crystal, symmetry, case, theory, result
orthorhombic La6Ni4N6SbP3, Amm2, -, HSE06, enthalpy of formation -1.16 eV/atom
Ge4SeSTe2, -, sheet, PBEsol, enthalpy of formation -0.07 eV/atom
K5AuCl4, C2/m, "(010) surface, 8.9 Å film", HSE06, calculated smallest valence-to-conduction band gap at the same k-point 3.812 eV
rhombohedral FrKI2, R-3m, "(10-10) surface, 9.0-Å-thick slab", HISS+SOC, calculated energy gap 3.50 eV
hexagonal Mn2Ni3Si, P6_3/mmc, "Al replacing Si (Al_Si), 1/6 substitution", PBEsol, length of lattice vector a 4.700 Å; cell length c 7.298 Å; average nearest-neighbor distance at the 6-coordinate dopant site 2.344 Å; atomic volume change ΔΩ/Ω_0 0.665 %
tetragonal Al2SnTe, I-42d, "Ge replacing Sn (Ge_Sn), 1/8 substitution", HSE06, calculated max. energy gap near E_F 1.584 eV; calculated occupied-unoccupied gap 1.584 eV
trigonal Zr6NO, P-31c, "neutral missing N atom (v_N), cell size N_atoms = 32", r2SCAN, "near-Fermi-level density of states (DOS, window half-width ≈ 0.4 eV) 0.631 states/eV per atom"
monoclinic SnGeSi4C4, Cm, -, r2SCAN, "near-Fermi-level density of states (DOS, window half-width ≈ 0.4 eV) 0.082 states/eV per atom; E_mix (ref. SnGeSi8 and SnGeC8, both Cm) -352.6 meV atom⁻¹"